First-principles data

Formula & Space group & System & Functional & Result \\
\hline
TiSi & #65 & substitutional zirconium impurity at the titanium site, 25% Zr-doped & rev-vdW-DF2 & density of electronic states g(E) within roughly 0.4 eV on either side of the Fermi level 0.558 states/eV per atom \\
AlGaN$_{2}$(110) surface & #123 & slab thickness = 16.6 Å & HSE06@PBE & ionization potential (IP) 5.12 eV \\